Q: What does HSE06 ΔSCF on r²SCAN+rVV10 geometries give for a C atom (in a molecule with no bond to the surface; bonded to 2 H and 2 C; 0.9 Å below the adsorbate-free surface's top heavy atom) of intact adsorbed HexSH on amorphous SiO2 with 4.1 OH per nm² (coverage 0.69 per nm²) (remark: its lab check passed, but had no case like this; one small patch, and a learned potential made the glass; the surface is metastable, as it has a lower form)?
A: The BE(C 1s) relative to E_vac of the surface prior to adsorption (single-line experimental calibration) is 290.03 eV.